Simulation summary

Task: estimate the PW6B95-D3(BJ)//ωB97X-D3(BJ) result for an intermediate of the gas-phase silylation Ir(acac)(CO)2 + Si2Cl6 → Ir(SiCl3)(CO)2 + SiCl3OC(CH3)(CHC(CH3)(O)) (singlet, whose only reacting bonds are the old Ir-O and the new Ir-Si, off the path; acac: acetylacetonate) (remark: not checked against measurements).
Answer: H − H(separated reactants) at 298 K -105.4 kJ mol⁻¹

Q: What does PBEsol on HSE06 geometries give for Co on a lattice site (Co(C)) in cubic diamond (carbon) (charge -1, spin 1, about C3v symmetry, nucleus: C with 3 C at 1.49 to 1.52 Å and 1 Co at 1.76 Å, 1.76 Å from the atom with the most spin, mean of 3 alike)?
A: The isotropic ¹³C hyperfine coupling constant is 2.33 MHz, the dipolar ¹³C hyperfine coupling constant T (A∥ = a_iso + 2T) is 10.5 MHz and the atomic spin population (Voronoi partitioning) is 0.170 electrons.

Q: What does r2SCAN on r2SCAN+rVV10 geometries give for an O atom (bonded to C and Ti, and to Ir of the surface; one of 3 alike) of intact adsorbed Ti(OMe)4 on pristine iridium (111) substrate (coverage 0.98 × 10¹⁴ cm⁻²)?
A: The initial-state Bader charge of O (no core hole) is -1.11 e, the final-state Bader charge of O, including the core-hole charge is -0.72 e, the extra electrons in the adsorbate's Bader volumes with the core hole relative to the ground state (overestimate of charge transfer) is 0.59 and the peak-to-peak variation of the initial-state oxygen 1s shift among like atoms is 0.33 eV.

Q: What does r2SCAN+rVV10 give for a polar Pca2_1 ZrO₂(111) slab between the (0001) faces of two ruthenium electrodes shorted together (6 cation planes thick, hcp Ru strained to fit the film, abrupt single-domain model, polarization counted from cubic fluorite, with 1/2 O removed and 1/2 N added for each outermost cation at its top interface, polarized toward the top interface, planes counted from the interface that the polarization points away from) (remark: not checked against measurements)?
A: The out-of-plane polar cation–anion displacement δz in cation plane 1 is 0.14 Å, the out-of-plane polar cation–anion displacement δz in cation plane 2 is 0.17 Å, the out-of-plane polar cation–anion displacement δz in cation plane 3 is 0.16 Å, the out-of-plane polar cation–anion displacement δz in cation plane 4 is 0.16 Å and the out-of-plane polar cation–anion displacement δz in cation plane 5 is 0.16 Å.

Q: What does HSE06-D3(BJ)//r2SCAN+rVV10 give for the reaction O-H* + SiH3(NiPr2) → O-SiH3* + HNiPr2 (first ligand exchange) on hydroxylated monoclinic-phase HfO₂ (-111), OH site density 2.3 per nm² terminal plus 2.3 per nm² bridging (lateral cell area of 1.31 nm²) (remark: not checked against measurements)?
A: The E_ads before reaction (negative = bound) is -1.14 eV, the reaction energy from separated reactants to separated products is -1.03 eV and the reaction energy for the lowest-energy site found, between separated reactants and separated products is -1.20 eV.

Task: estimate the HSE06 ΔSCF on r2SCAN+rVV10 geometries result for a surface O atom (bonded to 2 Ti, and to Hf of the adsorbate; 1.4 Å below the adsorbate-free surface's top heavy atom) beside intact adsorbed Hf(OMe)4 on (001)-oriented anatase TiO₂ after surface hydroxylation (4.7 × 10¹⁴ terminal OH groups/cm²) (coverage 0.78 × 10¹⁴ cm⁻²) (remark: its lab check passed, but had no case like this; the real surface's full reconstruction is left out).
Answer: O 1s binding energy (referenced to the vacuum level of the adsorbate-free surface, calibrated to one measured line) 535.58 eV and XPS chemical shift of O 1s from the substrate component -0.18 eV

Task: estimate the HSE06 (partly with r2SCAN force constants) + T-matrix and Boltzmann transport result for P on Se's site in zinc-blende ZnSe (F-43m) (charge -1, no free-carrier scattering) (remark: the same calculation in r2SCAN missed its lab check on dopants that give free carriers; the defect's scattering is probably a little low).
Answer: kL (300 K, defect conc. 1e17 cm⁻³) 17.5 W/mK, lattice component of the thermal conductivity at 300 K with 1 × 10¹⁸ defects per cm³ 17.5 W/mK, lattice heat conductivity for 1 × 10¹⁹ defects per cubic centimeter at 300 K 17.3 W/mK, 300 K lattice thermal conductivity at a defect density of 1E20 cm-3 15.5 W/mK and kL (300 K, defect conc. 1e21 cm⁻³) 10.4 W/mK

Task: estimate the DFT (r2SCAN) result for an O vacancy near the interface of HfO2/SiO2 on Si0.5Ge0.5(001) strained to Si (0.7 Å into the amorphous SiO2 from interface 1, the upper (001) face of Si0.5Ge0.5 against SiO2, total charge 0, reaction: Si-Si + H2O → Si-OH + H-Si) (remark: one path at one site in one model; not checked against measurements).
Answer: ΔEIS vs. neutral site + H₂O(g) -0.17 eV, ETS relative to neutral site + H₂O(g) 0.64 eV and ΔEFS vs. neutral site + H₂O(g) -1.49 eV

Q: What does hybrid DFT (HSE06) give for the Ge_Ga defect near the Al₂O₃/In₀.₅Ga₀.₅As(001) interface with cation termination (3.6 Å beneath interface 1 in In₀.₅Ga₀.₅As, upper cation-terminated (001) In₀.₅Ga₀.₅As–Al₂O₃ interface) (remark: one site in one model; one charge is only metastable; this method missed its lab check)?
A: The +1/0 trap level above the In₀.₅Ga₀.₅As valence band edge is 1.17 eV.

Task: estimate the DD-r2SCAN result for the F-vacancy pair (Fᵢ–V(Ga)) in hexagonal gallium nitride (M_tot = 1 μ_B at q = -1, M_tot = 0 μ_B at q = -2) (remark: such values missed their lab check).
Answer: lattice relaxation energy in charge state -1, starting from the relaxed structure of charge state -2 0.64 eV, HR factor, q = -1, starting at the q = -2 geometry 17, accepting-mode phonon energy ħΩ for charge state -1, along the -1/-2 configuration coordinate 32 meV, lattice relaxation energy in charge state -2, starting from the relaxed structure of charge state -1 0.70 eV, HR factor, q = -2, starting at the q = -1 geometry 18 and accepting-mode phonon energy ħΩ for charge state -2, along the -1/-2 configuration coordinate 34 meV

Q: What does RPBE give for intergranular tin diffusion along the Σ3(112)[1-10] symmetrical tilt boundary in fcc rhodium (remark: the same calculation in r2SCAN missed its lab check)?
A: The diffusion barrier of the Sn_RhV_Rh pair along [1-10] is 1.19 eV, the diffusion barrier of the Sn_RhV_Rh pair along [11-1] is 1.42 eV, the activation energy for migration of the Sn interstitial or interstitialcy along [1-10] is 0.82 eV and the activation energy for migration of the Sn interstitial or interstitialcy along [11-1] is 0.96 eV.

Task: estimate the r2SCAN on HSE06 geometries result for interstitial Au (Auᵢ) in 4H-silicon carbide (4H polytype, charge 0, spin 1/2, about C1 symmetry, nucleus: C with 4 Si at 1.88 to 1.91 Å, 2.78 Å from the atom with the most spin) (remark: this charge is never the stable one).
Answer: atomic spin population (Voronoi partitioning) 0.036 electrons

Task: estimate the rev-vdW-DF2 result for the reaction SiH3Br* → SiH3* + Br* on Sc/Si-terminated ScSi(010) (axes c < a < b) (remark: the saddle has no imaginary mode on a rigid slab; it probably has a faster way to split; the saddle is mainly another motion than the bond's breaking).
Answer: silicon-bromine distance in the activated complex (bond being broken) 2.57 Å, net Bader charge of the adsorbate at the transition state -1.22 e and ΔE_ZPE‡ for the forward reaction 0.00 eV

Q: What does DFT (r2SCAN) give for an In atom (bonded to 6 O; 2.31 Å from the defect) at an O vacancy holding one H (charge -1; as H on metal; the missing O was bonded to 2 In and 1 Ga; nearest metals In at 2.0 Å, Ga at 2.2 Å, In at 2.3 Å, In at 3.4 Å and Ga at 3.6 Å) in amorphous 3:1:1 indium-gallium-zinc oxide (remark: such values missed their lab check, which had only other elements; a learned potential made the glass; metals trap two of the electrons, and in HSE06 such forms are almost never as stable as charge +1; the sign means little, as η is near 1)?
A: The ¹¹⁵In nuclear quadrupole coupling constant (C_Q) is -237 MHz and the η (EFG) is 0.96.

Task: estimate the RPBE result for Sn substituting for Cu at the (112)[1-10] symmetric tilt grain boundary in θ-CuAl2 (1.21 solute atoms per nm²) (remark: not checked against measurements; may include another fault beside the boundary; a lower structure may exist).
Answer: segregation energy at the most favourable site relative to the corresponding bulk CuAl₂ site, negative if bound -0.35 eV

Q: What does r2SCAN + transition-state theory give for H_i defect in amorphous In-Sn-Zn oxide, cation ratio In:Sn:Zn = 1:1:1 (mean of the samples) (remark: a learned potential made the glass; the activation energy is too high, to judge by measurements on In-Ga-Zn oxides)?
A: The lg(D / cm² s⁻¹) at 100 °C for q = +1 is -18.6, the lg(D / cm² s⁻¹) at 200 °C for q = +1 is -15.1, the lg(D / cm² s⁻¹) at 300 °C for q = +1 is -12.8 and the lg(D / cm² s⁻¹) at 400 °C for q = +1 is -11.2.

Task: estimate the PBEsol on HSE06 geometries result for the Y-N pair (Y(Ge)–N(O)) in quartz-type germanium dioxide (charge +1, spin 1/2, about C1 symmetry, nucleus: O with 2 Ge at 1.75 Å, 2.81 Å from the atom with the most spin) (remark: a lower, rearranged state exists).
Answer: ¹⁷O isotropic hyperfine coupling constant -2.08 MHz, uniaxial hyperfine constant b of the oxygen-17 nucleus (A∥ = a + 2b) -3.22 MHz, ¹⁷O quadrupolar coupling constant CQ -8.74 MHz and atomic spin population (Voronoi partitioning) 0.018 electrons

Q: What does PW6B95-D3(BJ)//ωB97X-D3(BJ) give for the encounter complex in the gas-phase protolytic reaction of In(CH₃O)F₂ with CH₃OH yielding In(CH₃O)₂F and HF (S = 0) (remark: not checked against measurements)?
A: The H − H(separated reactants) at 298 K is -90.4 kJ mol⁻¹.

Task: estimate the DFT (LDA) result for BaTiO₃ (perovskite, 8 f.u. cell, 1 La in place of Ba, 1 Sc in place of Ti) (single stress-free SQS cell, R3m) (remark: not checked against measurements).
Answer: computed energy band gap 2.18 eV

Q: What does PBEsol ΔSCF on r2SCAN geometries give for an O atom (bonded to 1 Si at 1.61 Å and 1 Ru at 2.04 Å with an angle of 146°; 2.1 Å from the defect's centre; 2.0 Å into the amorphous SiO2 from the electrode's outer plane) at an O vacancy (3.8 Å into the amorphous SiO2 from the electrode's outer plane) in a stack of amorphous SiO2 between Ru(0001) electrodes with 1.1 more O per nm² (remark: atoms' shifts narrowly missed their lab check; one small model of the interface; the shift's zero is unsure by a few tenths of an eV)?
A: The shift in the oxygen 1s core-electron binding energy from its mean between 3 and 5.5 Å from the metal in defect-free amorphous SiO₂ is -2.26 eV, the initial-state component of the O 1s CLS vs. the mean line in defect-free a-SiO₂ at 3–5.5 Å from the metal is -0.40 eV and the final-state contribution to the O 1s core-level shift relative to the average line 3 to 5.5 Å from the metal in defect-free amorphous SiO₂ is -1.86 eV.

Task: estimate the DFT (r2SCAN) result for Ti on Hf's site next to a vacancy of O in HfSiO4 (I41/amd) (charge +2).
Answer: Bader partial charge q on one oxygen atom lying 2.0 Å from the defect center -1.47 e, O Bader charge (mean of 2 atoms, 2.2 Å from defect centre) -1.43 e, O Bader charge (mean of 2 atoms, 2.3 Å from defect centre) -1.44 e, Bader partial charge q on one oxygen atom lying 2.9 Å from the defect center -1.43 e, Bader partial charge q on one oxygen atom lying 3.0 Å from the defect center -1.36 e and Bader partial charge q on one hafnium atom lying 3.1 Å from the defect center 2.74 e

Q: What does r2SCAN+rVV10 give for the etch step (*Ge)GeBr3 + Br(g) → *Ge• + GeBr4(g) (Br• breaking the last Ge-Ge back bond; once the site has reacted with 2 HBr) on Ge(100)-(2×1), with one H on each dimer atom (1.28 nm² cell) (remark: not checked against measurements; a structure isn't fully relaxed; its electronic state is in doubt)?
A: The product desorption energy is 0.46 eV.

Task: estimate the transition-state theory on r2SCAN+rVV10 result for one Br atom on suspended 1H-WS₂ monolayer with a closest-spaced top–bottom pair of S vacancies (remark: not checked against measurements; bonds of the sheet break open; new bonds form within the sheet; an electronic state is unsure; the atom probably desorbs more easily than it passes; rough, by a factor of ten or more; no tunnelling).
Answer: common logarithm of the rate per second of passage over the barrier through the sheet, from where it lands, at 25 °C -67.8, base-10 logarithm of the rate prefactor in s⁻¹ for passing through the sheet from the landing position, T = 25 °C 12.4, common logarithm of the rate per second of passage over the barrier through the sheet, from where it lands, at 400 °C -23.1 and base-10 logarithm of the rate prefactor in s⁻¹ for passing through the sheet from the landing position, T = 400 °C 12.4

Task: estimate the RPBE result for Ni at the Σ17 (530)[001] STGB in bcc Mo (one segregated atom for every 0.87 nm² of boundary) (remark: only its sign in r2SCAN was checked against measurements).
Answer: effect of solute on work of separation, per solute atom, Rice-Wang (positive = cohesion-enhancing, negative = embrittling), ground-state solute site on either fracture surface -0.34 eV

Task: estimate the RPBE on rescaled r2SCAN geometries result for the Mn-C pair (Mn on Co's site and interstitial C) in Co (Fm-3m) (108-site supercell) (remark: not checked against measurements).
Answer: Eb of the most stable configuration found (Eb > 0 for attraction) 0.113 eV

Task: estimate the DD-r2SCAN + one-dimensional multiphonon theory with HSE06 coupling result for the Ti-Mg pair (Ti(Si)–Mg(Si)) in beta-silicon nitride (M_tot = 1 μ_B at q = +1, M_tot = 0 μ_B at q = 0) (remark: from an extrapolated curve; near or past the s-wave limit, so it only shows fast capture; such values missed their lab check badly, and real capture can be far faster).
Answer: direct MPE hole capture cross section at 300 K (initial charge 0) 1e-13 cm²

Q: What does hybrid DFT (HSE06) give for a Si vacancy with added 3 H near the interface of SiO2 on 4H-SiC(11-20) (Δz = 2.3 Å into 4H-SiC from interface 1) (remark: one site in one model; not checked against measurements)?
A: The binding energy (positive if bound) relative to 3 separate atoms of interstitial H 6.8 Å into the 4H-SiC (Fermi level at the CBM of 4H-SiC) is 8.13 eV.

Task: estimate the r2SCAN ΔSCF on r2SCAN+rVV10 geometries result for an N atom (bonded to 2 C and Al; one of 2 alike) of intact adsorbed Al(NMe2)3 on Si(100)-(2×1):H,OH with one of each on every dimer and all OH along the same edge of the row (coverage 0.85 × 10¹⁴ cm⁻²) (remark: its lab check passed, but had no case like this; the surface is metastable, as it has a lower form; at best metastable, as a reacted form is lower).
Answer: N 1s binding energy (referenced to the vacuum level of the adsorbate-free surface, calibrated to one measured line) 401.69 eV

Q: What does DFT-PBEsol give for amorphous Ti30Al45N25 (melt-quenched) (remark: its elements have begun to separate, so it may depend on the cell's size; a learned potential made the glass)?
A: The min. N–N NN distance is 2.47 Å, the minimum N–Ti interatomic distance is 1.87 Å, the minimum N–Al interatomic distance is 1.82 Å, the min. Ti–Ti NN distance is 2.64 Å, the minimum Ti–Al interatomic distance is 2.53 Å and the min. Al–Al NN distance is 2.48 Å.

Task: estimate the DFT (r2SCAN) result for Pca2₁ Hf₀.₅Zr₀.₅O₂ with 3.12% Sr on cation sites, compensated by vacancies on 1.56% of O sites ((111) film, +2% biaxial strain, Zr₁₆Hf₁₅SrO₆₃ SQS cell, homogeneous polarization switching via the tetragonal phase) (remark: not checked against measurements; the tetragonal structure is no minimum here, so the path may pass by others).
Answer: transition-state energy for polarization switching, relative to the initial polar state 34.5 meV per formula unit, total energy change on polarization reversal with the dopant configuration frozen 15.2 meV per formula unit and c-axis spontaneous polarization, half the polarization change on switching 40.1 μC cm⁻²

Q: What does r2SCAN-D4/SMD//B3LYP-D4 give for the aqueous Ge–O cleavage reaction between F⁻ and Ge(OH)F₂-OSiH₃ (a molecular model of the oxide of SiGe) (3 additional explicit water molecules, 1 M etchant, associative mechanism) (remark: this method missed its lab check)?
A: The ΔG of adduct intermediate IM4 with respect to the separate reactants at 25 °C is -34.2 kJ mol⁻¹, the Gibbs energy at 25 °C of the fifth transition state, in which the germanium–oxygen bond breaks, measured from the separate reactants is -22.3 kJ mol⁻¹ and the ΔG(separated reactants → product complex) at 25 °C is -40.3 kJ mol⁻¹.

Task: estimate the DFT (r2SCAN) result for an O atom (bonded to 2 In and 2 Zn; 3.93 Å from the defect) at an O vacancy holding two H (charge 0; as two H on metals; the missing O was bonded to 2 In, 1 Ga and 1 Zn; nearest metals Zn at 1.7 Å, Ga at 2.0 Å, In at 2.8 Å, In at 2.8 Å and In at 3.2 Å) in amorphous 3:2:1 indium-gallium-zinc oxide (remark: such values missed their lab check; a learned potential made the glass; includes a lasting rearrangement of the glass).
Answer: ¹⁷O NMR quadrupolar coupling parameter C_Q -3.07 MHz and η (EFG) 0.65